When adsorbed CH3C(C)C on Ru(0001) is calculated with RPBE//rev-vdW-DF2 (remark: the same calculation in rev-vdW-DF2 missed its lab check), the formation energy (against CH4(g) and H2(g)) is 4.91 eV.